Computed values

HSE predicts that a neutral vacant germanium site (4-fold site) in orthorhombic LaLiGe2 (Pnma, No. 62) (32 atoms per supercell, pure elements as reference) (remark: doubtful: it includes the strain energy of another functional's geometry) has an E_f of 1.78 eV.
GGA-PBEsol predicts that silver on the copper site (site 2 of 4) in trigonal Cu4Ca3Sr (P3m1, No. 156) (on 1 of 16 sublattice sites) has a density of states N(E) averaged over approximately E_F ± 0.4 eV of 0.615 states/eV per atom.
vdW-DF2 gives trigonal Rb3Te2Se (P3, No. 143) (remark: doubtful: the cell and its end members may not have kept one structure) a formation energy referenced to the P-62m phases of RbSe and RbTe of 5.295 meV atom⁻¹.
r2SCAN+D3(BJ)-ATM gives the rhombohedral In5NP4 (11-20) surface (R3m, No. 160) (6.1-Å-thick slab) a CBM depth below vacuum of 4.31 eV.